Calculated properties

Crystal, Symmetry, Case, Method, Remark, Result, experiment
SnPbSb2, R3m, -, DFT-LDA, -, lattice constant a 4.106 Å; lattice constant c 23.80 Å; density 8.166 g/cm³; mean distance to the nearest neighbour 3.058 Å; shortest distance between two atoms 3.034 Å, -
SnNiAg2(100) surface, Pmn21, film 6.8 angstroms in thickness, vdW-DF-C09, doubtful, density of states within about 0.2 eV of the Fermi level 0.601 states/eV per atom, -
Ir3Ag, Pm-3m, -, LAK, -, volume 15.6 Å³ per atom, -
GaInSe2, P4/mmm, "neutral selenium vacancy defect (v_Se) (next to 2 Ga and 4 In), simulation box of 32 atoms", DFT-LDA, -, density of states within about 0.4 eV of the Fermi level 0.332 states/eV per atom, -
Sn3Si5, R3m, "Sb substituting for Sn (site 1 of 3), under +1.6% of biaxial strain in the (0001) plane, 16.7% Sb", DFT-LDA, -, density of states within about 0.4 eV of the Fermi level 0.210 states/eV per atom, -
P, -, "substitutional antimony dopant (Sb_P) in a sheet, x_Sb = 12.5%", HSE06@PBE, doubtful, ionization potential 6.40 eV, -
Sc2CSe(11-20) surface, R-3m, film 5.3 angstroms in thickness, revPBE, -, ionization potential 3.27 eV, -
AlGaInAs3(11-20) surface, P3m1, film 8.2 angstroms in thickness, PBEsol+D3, -, electron affinity 4.08 eV, -
Al, Fm-3m, "(001) surface, 6.0 Å film", DFT-LDA, -, work function 4.58 eV, "work function 4.41 eV (fcc, (001) face)"
half-Heusler NiTiSi(110) surface, -, film 3.9 angstroms in thickness, GGA-PBE, doubtful: the gap is so narrow that the bands may be crossed or inverted, calculated band gap 0.11 eV, -
WMo3Te8, -, ultrathin sheet, Stillinger-Weber (force field), -, highest zone-centre vibration of the computed cell 323.8 cm⁻¹, -
B2 MnV(110) surface, -, film 6.0 angstroms in thickness, revPBE, doubtful, work function 4.69 eV, -
Hf3SeS5, P31m, -, PET-OMAD-S+D3(BJ) (machine-learned potential), -, shear modulus (Hill average) 33.17 GPa; Young's modulus (Hill average) 80.62 GPa; elastic constant C11 137.6 GPa; elastic constant C12 26.05 GPa; elastic constant C13 18.00 GPa; elastic constant C33 60.06 GPa, -
marcasite-type OsP2, Pnnm, "(010) surface, 14.7 Å film", PET-OMAD-S (machine-learned potential), -, surface energy 2.04 J/m², -
Ta2AsP, Imm2, "(010) surface, 3.4 Å film", GGA-PBE, doubtful: the gap is so narrow that the bands may be crossed or inverted, calculated band gap 0.06 eV, -
MoWSe2Te2, Pm, -, optB88-vdW, -, mean electron mass 0.57 electron masses, -
NaCl-type KH(001) surface, -, film 16.8 angstroms in thickness, GGA-PBEsol, -, ionization potential 3.83 eV, -
TiZrO4(001) surface, P2/c, film 7.7 angstroms in thickness, GGA-PBE, -, mean distance to the nearest neighbour 1.933 Å; distance between the film's outermost nuclei 6.194 Å; shortest distance between two atoms 1.793 Å, -
Cd6S5Se, Cm, "arsenic replacing sulfur (As_S) (site 5 of 5), x_As = 20%", r2SCAN meta-GGA, -, lattice constant a 22.35 Å; lattice constant b 4.086 Å; lattice constant c 6.951 Å; mean distance from the doped site to its 4 nearest neighbours 2.643 Å; change in volume per atom 1.624 %, -
3C-SiC(110) surface, -, H-capped slab of thickness 9.3 Å, vdW-DF, doubtful: it includes the strain energy of another functional's geometry, surface energy relative to the bulk and H2 molecules -0.055 J/m², -
skippenite (Bi2Se2Te), R-3m, "As substituting for Se, 7.14% As", PBE+D3(BJ), -, lattice constant a 4.216 Å; lattice constant c 28.85 Å; mean distance from the doped site to its 3 nearest neighbours 2.850 Å; change in volume per atom -0.609 %, -
SiCO4, C2221, -, SevenNet-0+D3(BJ) (machine-learned potential), -, energy of formation -1.89 eV per atom, -
WN, P63/mmc, "neutral tungsten vacancy defect (v_W) (site 1 of 2), simulation box of 32 atoms", GGA-PBEsol, -, density of states within about 0.4 eV of the Fermi level 0.332 states/eV per atom, -
rock-salt PbSe(110) surface, Fm-3m, film 8.7 angstroms in thickness, DFT-LDA, -, calculated smallest direct gap 0.997 eV, "bulk PbSe (rocksalt, Fm-3m): smallest direct gap 0.29 eV (300 K)"